1. Cs3PdH5 [P4/mbm]: r²SCAN ΔEf -0.33 eV/atom